Simulation summary

WC gives MgCd₃S₃Se in Pmm2, No. 25 (remark: doubtful: it includes the strain energy of another functional's geometry) an energy difference ΔE with respect to the Pmmm ordered configuration of -2.944 meV/atom. HSE06 gives Hf₃ZrRu₄ in Fmmm, No. 69 (remark: doubtful: it includes the strain energy of another functional's geometry) an energy difference ΔE with respect to the Pmmm ordered configuration of -0.204 meV/atom.